1. α-cristobalite SiO2(101) with 4.9 single silanols per nm², band of the O-H stretch of OH bonded to Al (2 modes per cell) at the reacting site before the step Al-O-H* + HfCl4 → Al-O-HfCl3* + HCl (earlier: AlMe3 monomer binds at O-H and loses Me as CH4, then H2O replaces the grafted group's Me with OH, releasing CH4 (twice)), 1.6 nm² cell: r2SCAN+rVV10 avg. bond length (stretching bonds) 0.956 Å, longitudinal Cartesian force constant between the bonded atoms 52.0 eV/Å²